Computed values

| Crystal | Space group | Method | Remark | Energy of mixing from NbN and TaN in the Pm-3m structure [meV/atom] |
|---|---|---|---|---|
| ordered Ta<sub>0.5</sub>Nb<sub>0.5</sub>N | #69 | PET-OMAD-S (machine-learned potential) | doubtful: the cell and its end members may not have kept one structure | -2.711 |